Within PBEsol, the (10-10) face of MgYAl<sub>4</sub> (P-3m1, no. 164) (film 9.5 angstroms in thickness) is found to have an electronic DOS in a window of about ±0.2 eV centered on the Fermi energy of 0.593 states/eV per atom.

The (10-10) surface of ScMnGe (P-62m) (22.6 Å film) was studied in r2SCAN, where its electronic DOS in a window of about ±0.2 eV centered on the Fermi energy equals 0.606 states/eV per atom, its DOS spin polarization near E<sub>F</sub> equals -34.71 % and its maximum atom-resolved spin moment equals 4.103 Bohr magnetons.

The (100) face of FeNi<sub>4</sub>Al (C2/m, no. 12) (film 11.4 angstroms in thickness) was studied in r2SCAN, where its electronic DOS in a window of about ±0.2 eV centered on the Fermi energy equals 0.713 states/eV per atom, its DOS spin polarization near E<sub>F</sub> equals -51.22 % and its maximum atom-resolved spin moment equals 3.006 Bohr magnetons.

Within LDA, Ti<sub>2</sub>ZnAl (P4/mmm, no. 123) is found to have an electronic DOS in a window of about ±0.2 eV centered on the Fermi energy of 0.970 states/eV per atom and an average band velocity magnitude at E<sub>F</sub> of 2.630 10⁵ m/s.

Within LDA, the (10-11) surface of Mg2In7 (P-31m) (8.4 Å film) (remark: doubtful) is found to have an electronic DOS in a window of about ±0.2 eV centered on the Fermi energy of 0.433 states/eV per atom.

Within r2SCAN, the (10-10) face of Zr<sub>3</sub>IrRh<sub>2</sub>Zn<sub>3</sub> (P-62m, no. 189) (film 6.3 angstroms in thickness) is found to have an electronic DOS in a window of about ±0.2 eV centered on the Fermi energy of 0.651 states/eV per atom.

The (100) face of PdAu<sub>4</sub>In (C2/m, no. 12) (film 13.0 angstroms in thickness) was studied in PBEsol, where its electronic DOS in a window of about ±0.2 eV centered on the Fermi energy equals 0.373 states/eV per atom.

Within HSEsol+SOC, the (110) surface of Mg8Bi (I4/mmm) (13.7 Å film) is found to have an electronic DOS in a window of about ±0.2 eV centered on the Fermi energy of 0.441 states/eV per atom.